## Sc3InGa2N6 (space group Cm), +1.5% biaxial strain in the (001) plane
HSE06+D3(BJ) results
calculated band gap: 2.54 eV